Calculated properties

Calculations on the point defect Gaᵢ⁰ in GaCCl (space group P3̄m1, #164) (supercell size: 24 atoms, reference: pure elements) with LDA (remark: doubtful: it includes the strain energy of another functional's geometry) yield a formation enthalpy of 0.58 eV.